Calculated properties

[r2SCAN meta-GGA] Ta3Mo (P2/m): mean distance from the Mo site to its 8 nearest neighbours = 2.808 Å